## La3N2S (space group P-3m1, No. 164), neutral vacant S site (VS), 24-atom supercell, elemental reference states
DFT-PBEsol results
E_form: 4.5 eV

## Cu4Ga3AlO8 (space group P2/m, No. 10), Pb-on-Cu substitution (PbCu) (site 1 of 2), on 1 of 8 sublattice sites
N12 results
remark: doubtful: it includes the strain energy of another functional's geometry
energy of substitution: 1.5 eV

## La3Zn8In3 (space group C2/m, No. 12), Mg-on-In substitution (MgIn) (8-fold site), on 1 of 6 sublattice sites
DFT-r2SCAN results
energy of substitution: 0.3 eV

## Ti3MoRh2(110) (space group P4/mmm, No. 123), 8.8 Å slab
HSE12s results
DOS near EF (about ±0.2 eV): 0.565 states/eV per atom

## CdZn2Se2Te(11-20) (space group P3m1, No. 156), 6.3 Å slab
rev-vdW-DF2 results
E_vac − E_VBM: 5.6 eV

## MnCo5Ga6 (space group Immm), neutral Mn-on-Co antisite (site 2 of 3), 24-atom cell, from the pure elements
DFT-r2SCAN results
remark: doubtful
E_form: 0.2 eV

## Co6Ga2Al4ZnIn (space group C2/m, No. 12)
DFT-r2SCAN results
mass per unit volume: 6.976 g/cm^3
mean nearest-neighbour distance: 2.437 Å
a-axis length: 8.004 Å
unit-cell edge length b: 8.093 Å
c: 5.742 Å
cell angle beta (conventional cell): 91.29 degrees

## Fr2PdH6 (space group Fm-3m, No. 225)
DFT-r2SCAN results
E_form: -0.3 eV atom⁻¹